Calculated properties

According to DD-PBE0 on HSE06 geometries, Sc on Hf's site next to interstitial H in HfO2 (space group Pca21) (charge -1, spin 1/2, about C1 symmetry, nucleus: O with 1 H at 1.03 Å, 1 Sc at 2.14 Å and 2 Hf at 2.18 to 2.30 Å, 1.03 Å from the atom with the most spin) (remark: this charge is never the stable one; the electron may be partly the host's own) has an isotropic ¹⁷O hyperfine coupling a of -94.4 MHz, an axial ¹⁷O hyperfine coupling b (A∥ = a + 2b) of -15.5 MHz, a quadrupole coupling eQVzz/h of ¹⁷O of -5.70 MHz and a net spin on the atom (in its Voronoi cell) of 0.093 electrons. According to r²SCAN on HSE06 geometries, the aluminum–aluminum complex (Al(La)–Al(La)) in hexagonal lanthanum sesquioxide (space group P3̄m1) (charge +1, spin 1/2, about C1 symmetry, nucleus: O with 1 Al at 1.77 Å and 3 La at 2.53 to 2.66 Å, 3.04 Å from the atom with the most spin, mean of 2 alike) (remark: in a test radical the isotropic part was over 25% off the all-electron value) has an isotropic ¹⁷O hyperfine coupling a of -5.42 MHz and an axial ¹⁷O hyperfine coupling b (A∥ = a + 2b) of -6.96 MHz. At the hybrid DFT (HSE06) level, substitutional osmium on the aluminum site (Os(Al)) in α-aluminum(III) oxide (space group R3̄c) (charge +1, spin 1, about C1 symmetry, nucleus: O with 3 Al at 1.87 to 2.04 Å and 1 Os at 1.94 Å, 1.94 Å from the atom with the most spin) (remark: not fully relaxed) shows an isotropic ¹⁷O hyperfine coupling a of -3.65 MHz, an axial ¹⁷O hyperfine coupling b (A∥ = a + 2b) of 5.78 MHz, a net spin on the atom (in its Voronoi cell) of 0.139 electrons, a net s spin on the atom (in its PAW sphere) of 0.001 electrons and a net p spin on the atom (in its PAW sphere) of 0.083 electrons. According to r²SCAN on HSE06 geometries, the fluorine–fluorine complex (F(O)–F(O)) in zirconium(IV) silicate (ZrSiO₄) (space group I4₁/amd) (charge +1, spin 1/2, about C2 symmetry, nucleus: O with 1 Si at 1.63 Å and 2 Zr at 2.16 to 2.24 Å, 2.24 Å from the atom with the most spin, mean of 2 alike) (remark: this charge is never the stable one; in a test radical the isotropic part was over 25% off the all-electron value) has an isotropic ¹⁷O hyperfine coupling a of 0.86 MHz and an axial ¹⁷O hyperfine coupling b (A∥ = a + 2b) of -0.50 MHz. According to PBEsol on HSE06 geometries, Y on Ti's site next to interstitial H in anatase TiO2 (space group I41/amd) (charge +1, spin 1/2, about Cs symmetry, nucleus: O with 3 Ti at 1.92 to 1.99 Å, 2.69 Å from the atom with the most spin, mean of 2 alike) (remark: a lower, rearranged state exists) has an isotropic ¹⁷O hyperfine coupling a of -7.64 MHz, an axial ¹⁷O hyperfine coupling b (A∥ = a + 2b) of -10.1 MHz and a net spin on the atom (in its Voronoi cell) of 0.064 electrons. At the hybrid DFT (HSE06) level, substitutional technetium on the zirconium site (Tc(Zr)) in monoclinic zirconium(IV) oxide (charge +1, spin 1, about C1 symmetry, nucleus: O with 1 Tc at 2.05 Å and 3 Zr at 2.18 to 2.31 Å, 2.05 Å from the atom with the most spin) shows an isotropic ¹⁷O hyperfine coupling a of -1.49 MHz, an axial ¹⁷O hyperfine coupling b (A∥ = a + 2b) of -3.39 MHz, a quadrupole coupling eQVzz/h of ¹⁷O of -4.22 MHz, a field-gradient asymmetry η of 0.22, a net spin on the atom (in its Voronoi cell) of 0.041 electrons and a net p spin on the atom (in its PAW sphere) of 0.017 electrons. According to DD-PBE0 on HSE06 geometries, the beryllium–fluorine complex (Be(Ga)–F(O)) in β-gallium sesquioxide (charge +1, spin 1/2, on the Ga site with 4 O at a mean 1.84 Å and the O site with 3 Ga at a mean 1.91 Å, about C1 symmetry, nucleus: O with 3 Ga at 1.87 to 1.99 Å, 2.43 Å from the atom with the most spin) has an isotropic ¹⁷O hyperfine coupling a of -46.5 MHz, an axial ¹⁷O hyperfine coupling b (A∥ = a + 2b) of -33.8 MHz, a quadrupole coupling eQVzz/h of ¹⁷O of 1.90 MHz and a net spin on the atom (in its Voronoi cell) of 0.197 electrons. At the PBEsol on HSE06 geometries level, Hf on Si's site next to Hf on Si's site in α-quartz SiO2 (space group P3221) (charge -1, spin 1/2, about C1 symmetry, nucleus: O with 2 Si at 1.61 to 1.62 Å, 3.57 Å from the atom with the most spin) shows an isotropic ¹⁷O hyperfine coupling a of -21.0 MHz, an axial ¹⁷O hyperfine coupling b (A∥ = a + 2b) of -1.06 MHz, a quadrupole coupling eQVzz/h of ¹⁷O of -4.98 MHz and a net spin on the atom (in its Voronoi cell) of 0.033 electrons.